Simulation summary

r2SCAN+rVV10 gives B₂Cu₂S₃Se (C2) a net spin moment of 0.00 Bohr magnetons per atom.
r2SCAN meta-GGA predicts that AlFe₃Si₂ (P4/mmm) has a net spin moment of 0.00 Bohr magnetons per atom.
r2SCAN meta-GGA predicts that Al₁₀Gd₁₂Mg₃O₄₈Si₆ (R-3) (remark: the magnetic order is undecided) has a net spin moment of 0.00 Bohr magnetons per atom.
r2SCAN meta-GGA gives C₁₂Ca₃N₈SrZr₁₆ (R-3m) a net spin moment of 0.00 Bohr magnetons per atom.